Computed values

Ti4WAl2C3 [R3m, no. 160], neutral W-on-Al antisite (W_Al) (next to 6 Al and 6 Ti), simulation box of 40 atoms | r2SCAN | average outward displacement of the defect's nearest neighbors -0.010 Å | maximum host-atom displacement 0.042 Å
Ca2PdCuAl4 [Amm2, no. 38], neutral Ca monovacancy (V_Ca) (next to 10 Al and 3 Pd), simulation box of 32 atoms | r2SCAN | average outward displacement of the defect's nearest neighbors -0.073 Å | maximum host-atom displacement 0.261 Å
Cs2InCl5 [I4mm, no. 107], neutral Cs monovacancy (V_Cs), simulation box of 32 atoms | r2SCAN | average outward displacement of the defect's nearest neighbors 0.108 Å | maximum host-atom displacement 0.153 Å
La2Au4AgGe3 [P-4m2, no. 115], neutral Ge monovacancy (V_Ge) (5-fold site), simulation box of 30 atoms | r2SCAN (remark: doubtful: a reported test of magnetic order or of stability may not show what is said of it) | average outward displacement of the defect's nearest neighbors -0.452 Å | maximum host-atom displacement 1.752 Å
La2CoCrO6 [R-3, no. 148], neutral Cr monovacancy (V_Cr), simulation box of 40 atoms | PBEsol | average outward displacement of the defect's nearest neighbors 0.028 Å | maximum host-atom displacement 0.212 Å
VTaO4 [I-4m2, no. 119], neutral Ta monovacancy (v_Ta), simulation box of 30 atoms | r2SCAN | average outward displacement of the defect's nearest neighbors 0.210 Å | maximum host-atom displacement 0.376 Å
MgInCl3 [Pm-3m, no. 221], neutral Cl-on-In antisite (Cl_In), simulation box of 40 atoms | r2SCAN (remark: doubtful: the cell's symmetry or starting geometry may have kept it from a lower structure) | average outward displacement of the defect's nearest neighbors 0.164 Å | maximum host-atom displacement 0.164 Å
Sc3SnO [Pm-3m, no. 221], neutral Sn monovacancy (V_Sn), simulation box of 35 atoms | r2SCAN | average outward displacement of the defect's nearest neighbors 0.030 Å | maximum host-atom displacement 0.059 Å